Calculated properties

Nb6CoRh (Pm-3) / HSE06 (remark: doubtful: it includes the strain energy of another functional's geometry) / formation energy per atom: -0.15 eV per atom
CsIn4I5 (R-3m) / LAK (remark: doubtful: it includes the strain energy of another functional's geometry) / formation energy per atom: -1.02 eV per atom
hexagonal K₂AgAuS₂ (P-6m2, No. 187), P-6m2 order with 50% unlike pairs / PBEsol / formation energy per atom: -0.65 eV per atom
tetragonal PtAu₄Ag₄ (I4/mmm, No. 139) / r²SCAN / formation energy per atom: -0.06 eV per atom